{"compound": "In cluster of 4 atoms on the hydroxylated α-Al2O3(0001) surface, with 15.3 bridging OH per nm²", "system": "most stable configuration found, no reaction with the surface", "method": "rev-vdW-DF2", "remark": "the same calculation in r2SCAN+rVV10 missed its lab check", "E_b = [n E_adatom/slab − E_cluster/slab − (n − 1) E_slab]/n [eV]": 0.73, "reaction energy for cluster(N) → cluster(N−1) + isolated adatom, all adsorbed [eV]": 1.43, "per-atom atomisation energy of the adsorbed cluster into gas-phase atoms, leaving the clean slab [eV]": 1.60, "dissociation energy into adsorbed 2-atom and 2-atom clusters [eV]": 1.69}
{"compound": "a 2-atom Ru cluster on Ir(111)", "system": "lowest form found, unreacted with the surface", "method": "r²SCAN+rVV10", "remark": "this method missed its lab check", "E_b = [n E_adatom/slab − E_cluster/slab − (n − 1) E_slab]/n [eV]": 0.16, "reaction energy for cluster(N) → cluster(N−1) + isolated adatom, all adsorbed [eV]": 0.32, "ΔE per atom relative to bulk metal [eV]": 1.56, "per-atom atomisation energy of the adsorbed cluster into gas-phase atoms, leaving the clean slab [eV]": 5.11}
{"compound": "3-atom Ir cluster on TiN(111), with a full layer of O in the places of the next N, and H on one O in three", "system": "most stable configuration found, no reaction with the surface", "method": "RPBE", "remark": "the same calculation in r2SCAN+rVV10 missed its lab check; rests on an intact structure that is metastable against reacting with the surface; an idealized termination", "E_b = [n E_adatom/slab − E_cluster/slab − (n − 1) E_slab]/n [eV]": 2.37, "ΔE per atom relative to bulk metal [eV]": 3.40, "per-atom atomisation energy of the adsorbed cluster into gas-phase atoms, leaving the clean slab [eV]": 3.13}
{"compound": "In_5 on tetragonal W2N (β-Mo2N type), clean (001) surface", "system": "most stable configuration found, no reaction with the surface", "method": "r²SCAN+rVV10", "remark": "this method missed its lab check; the program warned about an electronic state; the slab's magnetism may be an artefact; the surface is metastable, as it has a lower form", "E_b = [n E_adatom/slab − E_cluster/slab − (n − 1) E_slab]/n [eV]": 0.02, "reaction energy for cluster(N) → cluster(N−1) + isolated adatom, all adsorbed [eV]": 0.03, "per-atom atomisation energy of the adsorbed cluster into gas-phase atoms, leaving the clean slab [eV]": 3.53, "dissociation energy into adsorbed 3-atom and 2-atom clusters [eV]": 0.29}
{"compound": "3-atom Au cluster on the Ag(111) surface", "system": "most stable configuration found, no reaction with the surface", "method": "r²SCAN+rVV10", "remark": "this method missed its lab check", "E_b = [n E_adatom/slab − E_cluster/slab − (n − 1) E_slab]/n [eV]": 0.17, "reaction energy for cluster(N) → cluster(N−1) + isolated adatom, all adsorbed [eV]": 0.38, "ΔE per atom relative to bulk metal [eV]": 0.54, "per-atom atomisation energy of the adsorbed cluster into gas-phase atoms, leaving the clean slab [eV]": 3.27}
{"compound": "Mo_6 cluster supported on a MoTe2 monolayer", "system": "most stable configuration found, no reaction with the surface", "method": "PBEsol", "remark": "the same calculation in r2SCAN+rVV10 missed its lab check; an atom lies within the surface; includes the cost of raising sunken adatoms to the surface; rests on an intact structure that is metastable against reacting with the surface", "E_b = [n E_adatom/slab − E_cluster/slab − (n − 1) E_slab]/n [eV]": 0.37, "reaction energy for cluster(N) → cluster(N−1) + isolated adatom, all adsorbed [eV]": 1.60}
{"compound": "a 5-atom Sn cluster on bare Si(100), with buckled dimers (p(2×2))", "system": "lowest form found, unreacted with the surface", "method": "PBEsol", "remark": "the same calculation in r2SCAN+rVV10 missed its lab check; may include a change of the surface itself; the flat form isn't level", "E_b = [n E_adatom/slab − E_cluster/slab − (n − 1) E_slab]/n [eV]": 0.40, "reaction energy for cluster(N) → cluster(N−1) + isolated adatom, all adsorbed [eV]": 0.91}
{"compound": "a 4-atom Cu cluster on Ru(0001)", "system": "lowest form found, unreacted with the surface", "method": "RPBE", "remark": "the same calculation in r2SCAN+rVV10 missed its lab check", "E_b = [n E_adatom/slab − E_cluster/slab − (n − 1) E_slab]/n [eV]": 0.16, "reaction energy for cluster(N) → cluster(N−1) + isolated adatom, all adsorbed [eV]": 0.23, "ΔE per atom relative to bulk metal [eV]": 0.09, "per-atom atomisation energy of the adsorbed cluster into gas-phase atoms, leaving the clean slab [eV]": 2.95, "dissociation energy into adsorbed 2-atom and 2-atom clusters [eV]": 0.38}